First-principles data

Within r²SCAN, Ru-site Ga in amorphous Ru$_{72}$B$_{28}$ (averaged over sites) (remark: not checked against measurements; a learned potential made the glass; some hops differ from the host atom's; sites were chosen for an easy hop of the host's atom) is found to have a dopant–vacancy pair binding energy, adjacent Ru vacancy, positive if attractive of 0.24 eV.
Within PBEsol on r2SCAN geometries, Ru-site Sn in amorphous Ru$_{70}$Ta$_{30}$ (averaged over sites) (remark: not checked against measurements; a learned potential made the glass; sites were chosen for an easy hop of the host's atom) is found to have a dopant–vacancy pair binding energy, adjacent Ru vacancy, positive if attractive of 0.73 eV.
Within RPBE on r2SCAN geometries, Ru-site Zn in amorphous Ru$_{50}$Ta$_{50}$ (averaged over sites) (remark: not checked against measurements; a learned potential made the glass; only 2 sites gave a value; sites were chosen for an easy hop of the host's atom) is found to have a dopant–vacancy pair binding energy, adjacent Ru vacancy, positive if attractive of -0.12 eV and an E$_m$ into a neighbouring V_Ru of 0.40 eV.
Within PBEsol on r2SCAN geometries, Ru-site Sb in amorphous Ru$_{70}$Ta$_{30}$ (averaged over sites) (remark: not checked against measurements; a learned potential made the glass; only 2 sites gave a value; sites were chosen for an easy hop of the host's atom) is found to have a dopant–vacancy pair binding energy, adjacent Ru vacancy, positive if attractive of 0.60 eV and an E$_m$ into a neighbouring V_Ru of 0.20 eV.
Ru-site Na in amorphous Ru$_{50}$Zr$_{50}$ (averaged over sites) was studied in PBEsol on r2SCAN geometries (remark: not checked against measurements; a learned potential made the glass; sites were chosen for an easy hop of the host's atom), where its dopant–vacancy pair binding energy, adjacent Ru vacancy, positive if attractive equals 0.31 eV.